Calculated properties

Within DFT-PBEsol, B1 cadmium monosulfide ((001) plane strained biaxially by +4.5%) is found to have a total energy per atom referenced to zero strain of 30.88 meV/atom and an average of the two in-plane principal stresses (tension taken as positive) of 5.155 GPa.
α-germanium(II) selenide (space group Pnma) (-3% biaxial strain in (100), no Poisson relaxation) was studied in DFT (LDA), where its total energy per atom referenced to zero strain equals 15.15 meV/atom and its average of the two in-plane principal stresses (tension taken as positive) equals -3.979 GPa.
Within DFT (LDA), R-diniobium pentoxide ((001) plane strained biaxially by -1%) is found to have a total energy per atom referenced to zero strain of 3.617 meV/atom and an average of the two in-plane principal stresses (tension taken as positive) of -4.296 GPa.
Within DFT (r2SCAN), CuAu-ordered Ga2SbAs (space group P-4m2) (+0.75% biaxial strain in the (100) plane) is found to have a total energy per atom referenced to zero strain of 1.224 meV/atom and an average of the two in-plane principal stresses (tension taken as positive) of 1.005 GPa.